| compound | case | functional | remark | result |
|---|---|---|---|---|
| amorphous SiO₂ surface carrying 4.1 × 10¹⁴ OH/cm² | band of the bend of OH bonded to Si (the 2nd highest in wavenumber of 3 such; one mode per cell) at the reacting site before the step O-H* + SiH3(NiPr2) → O-SiH3* + HNiPr2, 1.5 nm² per periodic cell | rev-vdW-DF2 | not checked against measurements; one small patch, and a learned potential made the glass | out-of-plane IR intensity per cell 7.2 km/mol |
| otherwise clean Si(001)-2×1 | band of the antisymmetric Si-H stretch of SiH2 bonded to two Si (one mode per cell) at the reacting site before the step SiH2* → Si* + H2(g) (bridging the two atoms of one dimer (Si and Si)), 2.4 nm² cell | GGA-PBEsol | not checked against measurements; rough, from few k-points | sum of the two in-plane components of the infrared intensity per cell 79 km/mol |